Computed values

crystal, space group, case, method, remark, fault energy [mJ/m²]
CdTe (cadmium telluride), F4̄3m, "intrinsic SF on (111), 3% compressive strain normal to the plane, including the work done against the constant normal stress", HSE06 on r2SCAN geometries, not checked against measurements, 12.7